1. CaFe2Al8Si2(1 0 0) slab in Cmcm, #63, spin polarisation off: DFT (r2SCAN) surface energy per unit area 1.2 J/m²
2. MgBeSn2P4 in I-4, #82, interstitial hydrogen atom: DFT (r2SCAN) relaxation volume of one H interstitial 13.9 Å^3, Δμ_tot of the cell upon incorporation of a single H atom 0.00 μB